AlGe₃MoN₅ (No. 1) was studied in r²SCAN, where its density equals 5.46 g/cm³, its energy above competing phases equals 19 meV/atom, its cohesive energy equals 5.00 eV/atom and its states at Fermi level equals 0.05 per eV per atom.